The removal of one surface atom as AlH(g) on initially bare Al(110), after adsorbing 13.3 H per nm² (0.90 nm² cell) was studied in RPBE//r²SCAN+rVV10 (remark: not checked against measurements; a rebuilt layer, which a real surface needn't reach; an upper bound), where its removal energy of the most easily removed site found, with surface species providing any ligands equals 2.63 eV.
Within rev-vdW-DF2//r²SCAN+rVV10, the removal of one surface atom as SiF3(g) on H-terminated Si(111) (one H per top Si atom) with 5.2 HF per nm² adsorbed (1.15 nm² slab cell) (remark: not checked against measurements; a rebuilt layer, which a real surface needn't reach; an upper bound) is found to have a removal energy of the most easily removed site found, with surface species providing any ligands of 3.41 eV.